With r2SCAN, we obtain for O interstitial near the amorphous HfO2/amorphous InGa3Zn2O8 interface (0.7 Å from interface 1 in a-HfO2, bonded to 2 O for q = +2 and to 2 Hf + 2 Zn for q = -2) (remark: one site in one model; includes a wider rearrangement of the stack; not converged with the cell's size; the same calculation in HSE06 missed its lab check) an effective correlation energy U for defect charge q = +1 of 0.29 eV, an effective correlation energy U for defect charge q = 0 of 0.65 eV and an effective correlation energy U for defect charge q = -1 of -0.44 eV.
With rev-vdW-DF2, we obtain for SiH3SiH2 adsorbed on the F-precovered Si-terminated C54-TiSi2(111) surface (15.4 F/nm²) (surface cell area 1.36 nm²) (remark: the surface itself rearranges; the layer rearranges into a lower form than its reference; the layer has a lower arrangement that the search missed; may include a further rebuilding of the surface) a nearest-neighbor distance from adsorbate Si to surface Si of 2.33 Å, an adsorbate Si–H bond length of 1.49 Å and a d(Si–Si) in the adsorbate of 2.35 Å.
With r2SCAN+rVV10, we obtain for a surface Al atom (bonded to 4 O and F, and to F of the adsorbate; 3.2 Å below the adsorbate-free surface's top heavy atom) beside reacted F2 (split into 2 × F (on Al)) on amorphous Al2O3 bearing 7.2 fluorine atoms per square nanometer (adsorption density 0.90 nm⁻²) (remark: one small patch, and a learned potential made the glass; the surface is metastable, as it has a lower form; other products may be lower) an Al-O bond length (min) of 1.83 Å, a distance from Al to its farthest bonded O neighbor of 1.93 Å, an internuclear distance of the aluminum-fluorine bond of 1.87 Å and a length of the Al-F bond to the adsorbed species of 1.91 Å.
With r2SCAN, we obtain for the Cu_Mo-O_i pair in Mo in Im-3m, cubic (supercell of 108 sites, d_pair = 2.66 Å, no host neighbors in common, CN(O–Mo) = 5) a relaxation volume difference ΔΩ_rel (pair minus sum of isolated defects) of 0.8 Å3, a largest displacement among the host lattice atoms of 0.34 Å, a QTAIM atomic charge q(Cu) of -0.33 e, a minimum Cu-Mo distance of 2.62 Å, a displacement of Cu from the ideal lattice site of 0.20 Å and a QTAIM atomic charge q(O) of -1.25 e.
With r2SCAN on HSE06 geometries, we obtain for an yttrium substitutional (Y_Ge) in Ge (at the measured lattice, charge 0, spin 1/2, about C3v symmetry, nucleus: Y with 10 Ge at 2.69 to 3.58 Å, part of the defect, 3.58 Å from the atom with the most spin) (remark: this charge is never the stable one; probably depends on the cell's size; sensitive to the k-mesh; the isotropic part lacks core polarization) an isotropic part of the ⁸⁹Y hyperfine tensor of -48.2 MHz and an anisotropic ⁸⁹Y hyperfine parameter b (A∥ = a + 2b) of -1.12 MHz.
With r2SCAN, we obtain for Ga on Si's site next to Si on C's site in 4H-SiC in P63mc (4H polytype, charge 0, Cs symmetry, local vibrational mode: the 2nd highest of 2, in a phonon gap) a fraction of the mode's kinetic energy localized on the defect's Si atom of 0.43, a fraction of the mode's kinetic energy on one Si atom 2.15 Å from the defect Si (largest among 3 such atoms) of 0.27, a proportion of the mode's vibrational kinetic energy localised on one Si neighbour 2.15 Å from the Si of the defect (2nd highest of 3 such neighbours) of 0.13, a fraction of the mode's kinetic energy on one Si atom 2.15 Å from the defect Si (3rd largest among 3 such atoms) of 0.05 and an inclination to the c axis of the motion of the silicon atom in the defect of 69 °.
With TASK on r2SCAN+rVV10 geometries, we obtain for a shorted capacitor of polar (Pca21) Hf0.5Zr0.5O2 (001) between RuAl(110) electrodes (8 cation planes thick, ordered alloy, CsCl-type RuAl strained to fit the film, abrupt single-domain model, polarization counted from cubic fluorite, with 1/2 H added for each outermost cation at its top interface, polarized toward the top interface) (remark: not checked against measurements) a change in electron barrier height at the top interface relative to the stoichiometric interface of 0.22 eV.
Calculations on an O atom (neighbours Ga at 1.90 Å (which has 5 O), Zn at 1.99 Å (4 O), Zn at 2.01 Å (4 O), Zn at 2.03 Å (4 O)) in amorphous Ga-Zn-O with Ga:Zn = 2:1 (undefected host, quenched structure no. 6, broadening width 1 eV, energies corrected to reproduce the experimental peak in ZnO) with r2SCAN with a full core hole (remark: not checked against measurements; a learned potential made the glass) yield an O K-edge XAS peak cross-section (1st of 3 peaks) of 1.24 Mb, a maximum cross-section σ_max of O K-edge absorption peak 2 of 3 of 0.67 Mb and a σ_peak (O K-edge XAS, peak 3 of 3) of 0.59 Mb.
With PBEsol on rescaled r2SCAN geometries, we obtain for an additional C atom in a-Ru72B28 (in one cell, at the highest saddle of the easiest endless path, with nearby atoms Ru 1.92, Ru 1.96, Ru 2.01, Ru 2.03, Ru 2.05 Å away, without zero-point energy) (remark: not checked against measurements; a site's energy may be too low, if the glass itself settled; a most stable site has a host atom moved to another place, and a lower one may have been missed; for H in metallic glasses such barriers are mostly above the measured ones; a learned potential made the glass) a diffusion activation energy of 2.04 eV.
With rev-vdW-DF2, we obtain for an interstitial O atom in the subsurface layers of the Si/Ti-terminated Ti5Si3(0001) slab (adsorbate density 4.2 O nm⁻² (2/cell), lowest-energy subsurface position of the weakest-bound atom for depths down to 2.15 Å, remaining adsorbates on the surface) a maximum displacement of a substrate atom due to all O atoms in the supercell of 0.24 Å and an E_strain of the host lattice (whole cell, due to all O atoms) of 0.54 eV.
Calculations on the band of the C-C stretch of CH3 bonded to C (mixed with the N-C stretch of CH3 bonded to N; N-C stretch of CH2 bonded to C and N; the higher in wavenumber of 2 such; one mode per cell) at the reacting site after the step O-H* + (O)2Hf(NEtMe)2* → (O)3Hf(NEtMe)* + HNEtMe (earlier: Hf(NEtMe)4 binds at O-H and loses NEtMe as HNEtMe, then the grafted group loses NEtMe as HNEtMe to another O-H) on amorphous SiO2 with 4.1 OH/nm² (cell area 1.5 nm²) with PBEsol (remark: not checked against measurements; one small patch, and a learned potential made the glass; the product may have lower forms; rough, from few k-points) yield an infrared intensity per cell, sum of the two in-plane polarizations of 28 km/mol.
With rev-vdW-DF2, we obtain for the band of the antisymmetric Si-C stretch of CH3 bonded to Si (mixed with the rock of CH3 bonded to Si; 2 modes per cell) at the reacting site after the step SiMe3(NMe2) → SiMe3* + NMe2* on bare Cu(100) (1.0 nm² cell) (remark: not checked against measurements; the product may have lower forms) an IIR per cell (E ⊥ surface) of 0.0 km/mol.
Calculations on SiCl4 coadsorbed with a pre-existing acetylacetonate adlayer (2.6 acac per nm²) on a Co/Si-terminated CoSi(100) slab (1.56 nm² cell, acac: acetylacetonate) with rev-vdW-DF2 yield a longest Cl-Si bond length in the adsorbate of 2.04 Å.
Calculations on the oxidation of the Si–Ge bond in the SiGe cluster model Si(OH)3-Ge(SiH3)3 by HO2⁻ in water (multistep oxidation in 1 M etchant with 3 extra explicit solvent waters) with ωB97M-V/SMD//B3LYP-D4 (remark: this method missed its lab check) yield a reactant complex (RC) electronic energy relative to infinitely separated reactants of -60.7 kJ/mol, an electronic energy of transition state 1 (silicon–oxygen bond formation) referenced to the infinitely separated reactants of -50.4 kJ/mol, an electronic energy of formation of the first intermediate (adduct) from the isolated reactants of -83.0 kJ/mol, a second-step (Si–Ge bond scission) transition-state electronic energy relative to the reactants at infinite separation of -77.8 kJ/mol, a relative electronic energy of the second intermediate (bond cleaved, new group at the center, separated reactants set to zero) of -120.7 kJ/mol and an electronic energy of the third transition state relative to the separated reactants (Ge-O forms and O-O breaks) of -76.2 kJ/mol.
Calculations on the reaction Si-O + HBr → Si-Br + H-O of one molecule with one Si-O bond in amorphous SiO_x network with stoichiometry x = 1.75 (represented by Si40O70) (for one 1.64 Å Si–O bond selected for low product energy, attacked Si coordinated by 4 O, leaving O by 2 Si, Si–O–Si angle 128°) with PBE0-D3(BJ) on r2SCAN+rVV10 geometries (remark: the glass is a bond-switching model; a higher saddle may lie on the way) yield a calculated Γ-point band gap of the cell at the transition state of 6.66 eV.
With HSE06 on r2SCAN geometries, we obtain for a Ga atom (bonded to 5 O; 3.88 Å from the defect) at an O vacancy (charge +2; the missing O was bonded to 1 In and 2 Ga; nearest metals Ga at 1.7 Å, Ga at 2.0 Å, In at 2.5 Å, Ga at 3.0 Å and Ga at 3.0 Å) in amorphous In-Ga-O with In:Ga = 1:2 (remark: such values missed their lab check; a learned potential made the glass) a ⁷¹Ga quadrupolar coupling constant C_Q of -10.4 MHz.